1. a-La2Hf2O7, reaction Hf-O + NH3 → Hf-NH2 + H-O of one molecule with one Hf-O bond, at one 1.99 Å bond picked for a low product, with the attacked Hf bonded to 5 O, and the leaving O to 2 Hf and 2 La at angles of 95°, 124° and 127° to the bond, in the product: r²SCAN+rVV10 (remark: a learned potential made the glass; other bonds change too; the attacked bond doesn't fully break) Hf···O separation of the attacked centre and the leaving atom 2.17 Å, d(Hf–N) between the attacked atom and the N from the molecule 2.20 Å, distance of the transferred hydrogen atom from the molecule's nitrogen atom 3.55 Å, r(leaving O···transferred H) 1.04 Å